formula & symmetry & system & method & remark & result \\
\hline
SnPdTe3Se & P3m1 & +1.5% biaxial strain in the (0001) plane & MACE-MPA-0 (machine-learned potential) & - & E$_{strain}$ 2.484 meV atom⁻¹; mean biaxial stress (tension positive) 0.982 GPa \\
CdCu$_2$SiSe$_2$Te$_2$ & C2 & -3% uniaxial strain along [001] & vdW-DF-cx & - & theoretical direct band gap 0.388 eV \\
Ga$_5$P$_3$As$_2$ & C2 & - & PBEsol & - & median optical excitation energy 4.107 eV \\
Ba2Zn2As2O & I4/mmm & - & LDA & doubtful: it includes the strain energy of another functional's geometry & formation enthalpy -1.13 eV atom⁻¹ \\
TiSnTaS6 & P3m1 & -0.5% uniaxial strain along [11-20] & r2SCAN+D3(BJ) & - & theoretical bandgap energy 0.00 eV \\
Ga$_3$TeSe$_2$ & C2/m & - & LDA & - & theoretical direct band gap 1.095 eV \\
Ni$_2$La$_3$S$_6$ & I4/mmm & - & r2SCAN & - & crystallographic density D$_x$ 4.994 g/cc; mean nearest-neighbour (NN) spacing 2.567 Å; unit cell dimension a 4.639 Å; c-axis lattice parameter 22.45 Å; average distance from the S site to its first coordination shell 2.571 Å \\
L12 Pd$_3$Fe & Pm$\bar{3}$m & -2.4% uniaxial strain along [110] & r2SCAN & - & cell volume per atom 14.2 Å³/atom \\
Mo2Ga2C & P63/mmc & +0.8% uniaxial strain along [0001] & optPBE-vdW & - & cell volume per atom 14.9 Å³/atom \\
Mg3Ga2O6 & R3m & on the lattice of Mg3In2O6 & evGW@r2SCAN & - & theoretical bandgap energy 3.74 eV \\
FeNa$_2$Br$_4$ & Cmmm & spins parallel & HLE17 & - & largest local magnetic moment (spin contribution) 3.551 Bohr magnetons \\
ReSnS$_4$ & C2/m & on the lattice of SnReSe4 & PBEsol & - & magnetic moment per atom 0.21 μB/atom \\